PET-OMAD-S+D3(BJ) (machine-learned potential) predicts that HfZrSnS6 (P3m1) (+1% biaxial strain in the (0001) plane) has a volume of 21 Å³ per atom. PBE predicts that Al₂B₃N₃P₂ (Cm) (under 5 GPa) has a volume of 10 Å³ per atom. PBE gives Ba₂MnS₃ (P6̄) (remark: doubtful: the gap is so narrow that the bands may be inverted) a hole mass (harmonic mean over directions) of 2.053 m_e. WC gives AgCu₂Pt (F4̄3m) (under 6 GPa) a density of states within about 0.2 eV of the Fermi level of 0.304 states/eV per atom and a mean Fermi velocity of 8.268 10⁵ m/s.